r2SCAN gives Sr₂Ga₂SiO₇ (P2₁) (600 K) a wavenumber below which modes carry 50% of the heat in a polycrystal with 100 nm grains of 51 1/cm and a wavenumber below which modes carry 90% of the heat in a polycrystal with 100 nm grains of 217 1/cm.
r2SCAN gives bismuth aluminum oxide (BiAlO₃) (Pmc2₁) (300 K) a wavenumber below which modes carry 50% of the heat in a polycrystal with 100 nm grains of 81 1/cm and a wavenumber below which modes carry 90% of the heat in a polycrystal with 100 nm grains of 426 1/cm.